1. AgGa2AsS2 (I-4m2), bands: hse06, direction: fastest, kelvin: 300, field: 100, length: 50: ensemble Monte Carlo (on r2SCAN's valleys corrected by HSE06) transient electron drift velocity averaged over the initial 50 nm at 100 kV/cm 3.21 10⁷ cm/s, electron drift mobility in the field direction from Monte Carlo simulation 1200 cm²/(V s)
2. WTa$_2$EuS$_6$ (#38), temperature: 300: HSE06 (remark: without scattering by spins) κ$_L$ along the highest-κ$_L$ direction (BTE, HSE06, 300 K) 12.49 W/m-K, Tr(κ$_L$)/3 of the isotope-pure crystal at 300 K from the phonon Boltzmann equation with HSE06 8.64 W/m-K, a-axis lattice thermal conductivity at 300 K (BTE, HSE06) 2.01 W/m-K, lattice thermal conductivity κ$_b$ at 300 K from HSE06 BTE calculations 10.89 W/m-K, κ$_L$,c (300 K, BTE, HSE06) 12.49 W/m-K
3. rock-salt ThC (Fm-3m): r2SCAN elastic shear modulus 78 GPa, elastic modulus 196 GPa
4. MgRb$_2$I$_2$Cl$_2$ (#139): r2SCAN+rVV10 ΔE$_f$ -1.94 eV/atom